Simulation summary

Calculations on LaAsI₆ (R3) with DFT-LDA (remark: doubtful: it includes the strain energy of another functional's geometry) yield a mixing enthalpy with respect to R3̄ LaI₃ and R3̄ AsI₃ of 18.11 meV/atom.